At the r2SCAN with spin–orbit coupling level, SnMgTe2 (R-3m, rhombohedral) (remark: The undoped crystal's own electrons and holes change the coefficient by 10 μV/K or more up to 10¹⁹ per cm³ at 300 K, up to 10²⁰ at 600 K and up to 10²⁰ at 900 K, and the second set's often at heavier doping and lower temperature too. Those values, of which some even have their sign reversed, hang on the overlap, and on giving electrons and holes the same relaxation time. r2SCAN can close a real gap. HSE06 gives these bands no gap) shows a thermoelectric power of the undoped crystal parallel to the a axis at 300 K of -59 μV/K, a thermoelectric power of the undoped crystal parallel to the a axis at 600 K of -81 μV/K, a thermoelectric power of the undoped crystal parallel to the a axis at 900 K of -85 μV/K, a Seebeck coefficient along c at zero doping and T = 300 K of -70 μV/K, a Seebeck coefficient along c at zero doping and T = 600 K of -114 μV/K and a Seebeck coefficient along c at zero doping and T = 900 K of -136 μV/K.